DFT results

Ge3Ir2S3 [R-3], no spin by DFT-PBE -> volume 19 Å³ per atom
Co2I3Cl [I41/acd] by r²SCAN+rVV10 -> E_f -0.4 eV atom⁻¹